When N at the Cu(111)/bcc Ta(110) coincidence interface (1 solute per 0.78 nm², 14:10 surface unit cell match, twist angle 10.2°, Ta strain 3.1% and -2.7%) is calculated with DFT-r2SCAN (remark: not checked against measurements; an idealized interface, with no sites tried inside the Ta; the conductor would break within itself first), the free-surface segregation energy from an interstitial site in bulk Cu (negative if bound) (solute on the Ta fracture surface) is -5.27 eV. We ran DFT-r2SCAN on N-doped Cu Σ5 (210)[001] symmetric tilt grain boundary (fcc) (solute coverage of one atom per 0.86 nm²) (remark: not checked against measurements) and found that its surface segregation energy from an interstitial site in bulk Cu, solute at its most stable site on either fracture surface (negative if bound) is -1.21 eV. When interfacial H in the Cu(111)/two-layer graphene coincidence supercell (one solute atom per 0.66 nm², matched at 12:13 surface cells, rotated by 16.1°, graphene strained by -1.5% and -1.5%) is calculated with r2SCAN+rVV10 (remark: not checked against measurements; an idealized interface, with no sites tried inside the graphene), the free-surface segregation energy from an interstitial site in bulk Cu (negative if bound) (solute on the graphene fracture surface) is 1.09 eV. When C at the coherent Cu(111)/bilayer h-BN interface (1 solute per 0.66 nm², 1:1 surface unit cell match, twist angle 0°, BN strain 0.7% and 0.7%) is calculated with r2SCAN+rVV10 (remark: not checked against measurements; an idealized interface, with no sites tried inside the BN; may not be fully relaxed), the EFS^seg, bulk Cu interstitial site to Cu fracture surface (negative if bound) is -0.29 eV. We ran DFT-r2SCAN on C at the Cu(111)/TiN(111) coincidence interface with Ti-terminated TiN (1 solute per 0.66 nm², 4:3 surface unit cell match, twist angle 30°, TiN strain -2.4% and -2.4%) (remark: not checked against measurements; an idealized interface, with no sites tried inside the TiN; the conductor would break within itself first) and found that its EFS^seg, bulk Cu interstitial site to Cu fracture surface (negative if bound) is -0.28 eV. When O at the coincidence-type interphase boundary between (111)-oriented Cu and (0001)-oriented, Ta-terminated trigonal Ta2N (1 solute per 0.72 nm², 13:9 surface unit cell match, twist angle 13.9°, Ta2N strain -1.2% and -1.2%) is calculated with DFT-r2SCAN (remark: not checked against measurements; an idealized interface, with no sites tried inside the Ta2N; the conductor would break within itself first), the free surface segregation energy, bulk Cu interstitial site → Ta2N fracture surface (negative when surface-bound) is -5.28 eV.